Simulation summary

crystal; space group; system; functional; remark; formation enthalpy [eV atom⁻¹]; observed
hexagonal Cu4S2TeSe; P-6m2, hexagonal; -; r2SCAN; doubtful: it includes the strain energy of another functional's geometry; -0.05; -
6H-SiC; P63mc; started as P63mc (form 2); revTPSS; -; -0.37; formation enthalpy -65.2 kJ/mol (6H, 298 K)